With G₀W₀@HSE06 with spin-orbit coupling, we obtain for InGeSe (#166) (start: HSE06) a margin of the class by G0W0 of 0.80 eV and an inversion energy by G0W0 (negative if inverted) of 0.80 eV.